Calculated properties

formula & space group & case & functional & remark & result \\
\hline
Ge3Si7 & I-4m2 & - & GFN1-xTB (tight binding) & - & minimum optical phonon frequency ω$_{min}$ at the Γ point (imaginary modes negative) 66.05 cm-1 \\
BaSnNb$_{2}$O$_{6}$ & P4/mmm, tetragonal & - & GGA-PBEsol & - & mean atomic volume 13.3 Å^3/atom \\
Li2BiAsF12 & P-1 & -1% uniaxial strain along [001] & HSE06@PBE & - & calculated minimum vertical band gap 4.933 eV \\
CuMn$_{3}$O$_{2}$F$_{6}$ & P2$_{1}$/c, monoclinic & - & PBE+U & - & maximum site-projected spin moment 4.430 μB \\
Sr$_{3}$ZrTi$_{2}$O$_{9}$ & P4/mmm, tetragonal & +2.4% biaxial strain in the (001) plane & rigid-ion Morse (force field) & - & E$_{strained}$ − E$_{unstrained}$ 14.45 meV per atom; mean in-plane stress σ$_{∥}$ (positive = tensile) 7.082 GPa \\
Zn$_{6}$S$_{5}$Se & P3m1, trigonal & - & GGA-PBE & doubtful: it includes the strain energy of another functional's geometry & ΔE$_{f}$ -0.70 eV per atom \\
rhombohedral aluminium carbide & - & +3% biaxial strain in the (0001) plane & PBE0 & - & calculated minimum vertical band gap 3.514 eV \\
YAgTe$_{2}$ & P-42$_{1}$m, tetragonal & -2% uniaxial strain along [110] & GGA-PBEsol & - & mean transverse normal strain 0.554 % \\